First-principles data

compound	space group	case	functional	remark	result
Sb2Te3	-	recoiling Sb atom, tetradymite structure, bonded to 6 Te, 140-atom cell at 0 K, at r2SCAN+rVV10's lattice, kicked about 3° off [000-1], 49° from pointing at a bonded neighbour, on a line that passes 2.3 Å from the Sb atom 4.0 Å ahead, one trajectory after a recoil of 5.76 eV	r2SCAN molecular dynamics	an atom ends near the limit at which its site counts as vacant	number of surviving Sb vacancies 1; number of surviving Te vacancies 0.00
bare monoclinic ZrO2(-111)	-	O atom (in C3H9OSi; bonded to Si, and to Zr of the surface) of reacted SiMe3(OH) (split into C3H9OSi (on Zr) and H (on O)), coverage 0.75 per nm²	r2SCAN on r2SCAN+rVV10 geometries	other products may be lower	atoms-in-molecules (AIM) charge on O in the ground state -1.48 e; Bader charge of O with the core hole (hole charge included) -0.87 e; Bader electron gain ΔN of the adsorbate in response to core ionization (overestimates the transferred charge) 0.26
NH2O⁻-induced Si–Si cleavage of SiF3-SiH3 in water (cluster model for Si)	-	3 additional explicit water molecules, 1 M etchant, associative mechanism	ωB97M-V/SMD//B3LYP-D4	this method missed its lab check	electronic energy of the pre-reaction complex with respect to the separated reactants -21.0 kJ mol⁻¹; E_el(INT1, adduct) − E_el(separated reactants) -99.1 kJ mol⁻¹; ZPE-uncorrected electronic energy of TS2 relative to separated reactants, Si-O forming plus H transfer -78.4 kJ mol⁻¹; electronic energy of the second intermediate (adduct) relative to the isolated reactants -142.6 kJ mol⁻¹; electronic energy of TS3 (Si-N bond cleavage) relative to the separated reactants -109.0 kJ mol⁻¹; electronic energy of the third intermediate (an adduct) with respect to the isolated reactants -149.1 kJ mol⁻¹
the gas-phase reaction MoCp2 + cyclo[NHSiH2NHSiH2] → MoH(cyclo[NSiH2NHSiH2])Cp2	-	second reactant: a molecular model of a silazane ring of two Si; surface modeled: silicon nitride	transition-state theory with Eckart tunneling on ωB97M-V//ωB97X-D3(BJ)	not checked against measurements; a structure keeps a stray imaginary mode; needs a change of spin, so may be far slower; another path, which needs no crossing of spins, may set the rate	log₁₀ k_∞ at 100 °C (singlet PES, k_∞ in cm³ molec⁻¹ s⁻¹) -22.0; log₁₀ k_∞ at 200 °C (singlet PES, k_∞ in cm³ molec⁻¹ s⁻¹) -20.7; log₁₀ k_∞ at 300 °C (singlet PES, k_∞ in cm³ molec⁻¹ s⁻¹) -19.8; log₁₀ k_∞ at 400 °C (singlet PES, k_∞ in cm³ molec⁻¹ s⁻¹) -19.1
Si2N2O	Cmc21	Al on Si's site next to B on Si's site, charge -1, spin 1/2, about C1 symmetry, nucleus: B with 1 O at 1.46 Å and 3 N at 1.57 to 1.62 Å, part of the defect, 1.62 Å from the atom with the most spin	HSE06	-	¹¹B quadrupolar coupling constant C_Q 0.55 MHz; quadrupole asymmetry parameter 0.72; Voronoi spin population of the atom -0.011 electrons; spin-up minus spin-down s occupation in the atom's PAW sphere -0.004 electrons; atomic p spin population ρ_p (PAW sphere) -0.013 electrons
reaction SiBr* + H* → HBr* + Si* on Si-terminated ZrSi2(021) (axes c < a < b)	-	-	RPBE//rev-vdW-DF2	not checked against measurements	Δ_rE for separately adsorbed species 1.68 eV
LaCl3(10-10) slab	-	ligand transfer Cl* + Hhfac → hfac* + HCl, which hands hfac to a top La atom (originally bonded to 8 Cl), 1.96 nm² surface cell	r2SCAN+rVV10	-	ZPE(TS) − ZPE(adsorbed state) -0.11 eV; ΔZPE‡ (separated reactants → TS) -0.09 eV; ZPE correction to E_ads before reaction 0.03 eV; ZPVE correction to ΔE_rxn (separated products relative to separated reactants) -0.13 eV
aqueous-phase scission of the yttrium–oxygen bond in YF2(H2O)-OY(OH)2(H2O) (a molecular model for Y2O3) by HCl	-	route starting with metal binding of the new group, in 1 M pre-associated etchant with 3 extra explicit solvent waters	LC-ωPBE-D3(BJ)/SMD//B3LYP-D4	this method missed its lab check; the change with temperature is unreliable; the metal has fewer neighbors than in many solids, so may react far more easily than its film; the metal may hold too few waters; ωB97M-V's barriers on metals are below measured ones; forms with a further bridge, which can be much lower, were left out	lg(k/s⁻¹) per bond from Eyring theory at 80 °C and c(preassociated etchant) = 1 mol/L 6.7
GaAs(110), with one OH on each top Ga and one H on each top As	-	surface O atom (bonded to H and Ga, and to Al of the adsorbate; level with the adsorbate-free surface's top heavy atom) beside the adsorbed product of the step O-H* + AlMe3 → O-AlMe2* + CH4, coverage 0.74 per nm²	r2SCAN ΔSCF on r2SCAN+rVV10 geometries	its lab check passed, but had no case like this; the surface is metastable, as it has a lower form; the product may have lower forms	O 1s binding energy (referenced to the vacuum level of the adsorbate-free surface, calibrated to one measured line) 537.09 eV
defect complex of an oxygen vacancy and an added nitrogen atom near the a-SiO2/a-InGaZnO4 heterointerface (model 2)	-	1.2 angstroms inside the InGaZnO4 (amorphous) from interface 1	r2SCAN	one site in one model; the defect moves or rebonds away from this site; a nearby site is lower; a lower state of another sort isn't counted; a lower structure may be missing; its depth differs with its charge; not checked against measurements	energy released on binding a free N atom, with the defect in charge state +2 both before and after 2.42 eV
polar orthorhombic (Pca21) ZrO2 with Nd on 6.25% of the cation sites and compensating vacancies on 1.56% of the O sites	-	(111) film at -2% biaxial strain, one quasi-random Zr30Nd2O63 cell, uniform polarization reversal with the polar and spacer layers swapping roles	HSE06 on r2SCAN+rVV10 geometries	not checked against measurements	energy barrier to polarisation reversal, ΔE_b 36.0 meV per formula unit
As on Ga's site with added H near the interface of Al2O3 on cation-terminated In0.5Ga0.5As(001)	-	In0.5Ga0.5As side of interface 2 with Al2O3 (lower In0.5Ga0.5As(001) face, cation-terminated), distance 9.3 Å	HSE06	one site in one model; shallow levels aren't counted; the passivant doesn't stay bonded at the defect	stable charge state for E_F from E_V to E_C in In0.5Ga0.5As 1 e
diamond cubic Si	Fd-3m	complex formed by a substitutional gallium impurity and a substitutional selenium impurity (GaSi–SeSi), charge 0, spin 1/2, about C3v symmetry, nucleus: Si with 4 Si at 2.36 Å, 5.84 Å from the atom with the most spin, mean of 3 alike	DD-PBE0 on HSE06 geometries	probably depends on the cell's size	Voronoi spin population of the atom 0.004 electrons
Al/Rh(111) (single adatom, 3% biaxial compression)	-	-	RPBE	the same calculation in r2SCAN+rVV10 missed its lab check on metal adatoms	ΔE_ads from the free atom (negative = exothermic) -3.808 eV
amorphous In-Zn oxide (In:Zn = 1:5)	-	metal with a share of the trapped electrons at an O vacancy (charge 0)	r2SCAN ΔSCF	not checked against measurements; a learned potential made the glass; some sites may ionize in a larger cell; some sites include a lasting rearrangement of the glass	Zn 2p XPS binding-energy shift from the element's average in the defect-free film (mean over 29 Zn-occupied sites) 0.08 eV; minimum Zn 2p core-level binding-energy shift over 29 Zn sites (relative to the Zn mean in the defect-free film) -0.46 eV; ΔBE(Zn 2p) relative to the Zn mean in the defect-free film (max of 29 Zn sites) 0.73 eV; 1σ of the Zn 2p CLS (N = 29 sites with Zn as that atom) 0.30 eV; Zn 2p core-level shift (CLS) averaged over the 4 sites with 2 O as bonded neighbours and referenced to the mean Zn binding energy in the defect-free film 0.55 eV; Zn 2p core-level shift (CLS) averaged over the 25 sites with 3 O as bonded neighbours and referenced to the mean Zn binding energy in the defect-free film 0.00 eV
indium gallium oxide (amorphous, 1 In per 1 Ga)	-	O atom (bonded to 1 In and 2 Ga; to 2 In and 2 Ga without the defect; 2.55 Å from the defect) at an O vacancy with one H 3.3 Å away (charge -1; as H on metal; the missing O was bonded to 1 In and 2 Ga; the metals nearest to the vacant site are In at 1.5 Å, Ga at 1.7 Å, Ga at 2.7 Å, Ga at 3.5 Å and In at 3.7 Å)	r2SCAN	such values missed their lab check; a learned potential made the glass; metals trap two of the electrons, and in HSE06 such forms are almost never as stable as charge +1; the sign means little, as η is near 1	C_Q (e²qQ/h) of ¹⁷O -4.13 MHz; η (EFG) 0.98
anatase TiO2	-	interstitial calcium (Ca_i), in the lowest-energy configuration along its migration path	r2SCAN	a rival form or path lies close; not checked against measurements	lowest eigenvalue of the elastic dipole tensor in charge state +2, with the Fermi level at the VBM (positive for lattice expansion) 8.3 eV; elastic dipole P_mid (intermediate eigenvalue, positive for outward expansion of the crystal), charge +2, E_F = VBM 17.0 eV; largest principal elastic dipole component, q = +2, Fermi level referenced to and set at the VBM (positive sign for lattice dilation) 33.8 eV
transition structure for gas-phase ligand exchange, Hf(CH3O)4 + SiH3N(CH3)2 → Hf(N(CH3)2)(CH3O)3 + SiH3OCH3	-	on the S = 0 spin surface	ωB97X-D3(BJ)	-	incipient Si–O bond distance 1.65 angstrom; Mayer bond order between the bond-forming Si and O atoms 1.09
SiC	P6_3mc	interstitial helium at the basal 90° Shockley partial with an carbon core, 4H polytype, Burgers vector 1/3⟨1-100⟩, line along ⟨11-20⟩, glide plane (0001), core structure: glide set, with the single-period reconstruction, one defect per 12.3 Å of line	HSE06 on r2SCAN geometries	the same calculation in r2SCAN missed its lab check in Si; the clean core has a lower form, which was corrected for	E_b to the dislocation (q = 0, E_b > 0 attractive) 0.66 eV
FeCl2(10-14) slab	-	reaction FeI* + Cl* → Fe vacancy + FeClI(g) at a top Fe atom (originally bonded to 5 Cl), 1.50 nm² surface cell	HSE06-D3(BJ)//r2SCAN+rVV10	not checked against measurements; includes a rearrangement of the surface; the vacancy's form may be peculiar to r2SCAN+rVV10	energy required for desorption of the etch product 3.56 eV
gallium zinc oxide (amorphous, 1 Ga per 5 Zn)	-	O atom (bonded to 1 Ga and 3 Zn at 1.85 to 2.14 Å), undefected host, quenched structure no. 6	r2SCAN	such values missed their lab check; a learned potential made the glass	C_Q (e²qQ/h) of ¹⁷O -3.40 MHz; η (EFG) 0.82
shorted capacitor of polar (Pca21) Hf0.5Zr0.5O2 (001) on Ti-ended TiN(111) and under Mo(110)	-	8 cation planes thick, ordered alloy, rock-salt TiN and bcc Mo strained to fit the film, abrupt single-domain model, polarization counted from cubic fluorite, polarized toward the top interface, planes counted from the interface that the polarization points away from	r2SCAN+rVV10	not checked against measurements	cation ⟨q_Bader⟩ in cation layer 1 2.23 e; cation ⟨q_Bader⟩ in cation layer 2 2.66 e; cation ⟨q_Bader⟩ in cation layer 3 2.67 e; cation ⟨q_Bader⟩ in cation layer 4 2.67 e; cation ⟨q_Bader⟩ in cation layer 5 2.67 e; cation ⟨q_Bader⟩ in cation layer 6 2.67 e
O vacancy with added NH near the interface of SiO2 on Si(001) (model 2)	-	located in Si, interface 1 at a distance of 0.8 Å	HISS	one site in one model; not checked against measurements	ΔE_rxn for passivation against N2 and H2 molecules at a mid-gap E_F of Si (negative exothermic) -1.68 eV; ΔE_pass for NH3 → H2 passivation (exothermic < 0), E_F at midgap of Si -0.45 eV
a shorted capacitor of tetragonal (P4mm) PbTiO3 (001) between Pt(001) electrodes	-	17 cation planes thick, ending in TiO2, fcc Pt strained to fit the film, abrupt single-domain model, with Al in place of all the outermost cations at its top interface, polarized toward the top interface, reached by spontaneous reversal from the opposite polarity, planes counted from the interface that the polarization points away from	r2SCAN+rVV10	not checked against measurements	out-of-plane component of the cation–anion relative polar displacement for cation layer 1 0.23 angstrom; out-of-plane component of the cation–anion relative polar displacement for cation layer 2 0.35 angstrom; out-of-plane component of the cation–anion relative polar displacement for cation layer 3 0.29 angstrom; out-of-plane component of the cation–anion relative polar displacement for cation layer 4 0.36 angstrom; out-of-plane component of the cation–anion relative polar displacement for cation layer 5 0.28 angstrom; out-of-plane component of the cation–anion relative polar displacement for cation layer 6 0.36 angstrom